r2SCAN, from the Fermi surface run on B2 NiMn (space group Pm-3m, #221) finished: mean plasma frequency = 6.35 eV
r2SCAN, from the Fermi surface run on tetragonal Mn-Ni compound MnNi2 (space group I41/amd, #141) finished: mean plasma frequency = 5.14 eV
r2SCAN, from the Fermi surface run on Nb2OsAl3 (space group P63/mmc) finished: mean plasma frequency = 3.44 eV
r2SCAN, from the Fermi surface run on W5Si3 (space group P4/nmm) finished: mean plasma frequency = 2.77 eV
r2SCAN, from the Fermi surface run on monoclinic Ta-Ni-Cu-Al compound Ta2NiCuAl2 (space group C2/m, #12) finished: mean plasma frequency = 3.43 eV
r2SCAN, from the Fermi surface run on hexagonal W-Mn-Ir compound WMnIr6 (space group P-6m2, #187) finished: mean plasma frequency = 3.72 eV
r2SCAN, from the Fermi surface run on orthorhombic Re-Ni-Ir compound Re3Ni2Ir (space group Pmma, #51) finished: mean plasma frequency = 3.65 eV
r2SCAN, from the Fermi surface run on tetragonal Ac-Al compound Ac2Al9 (space group I4/mmm, #139) finished: mean plasma frequency = 3.68 eV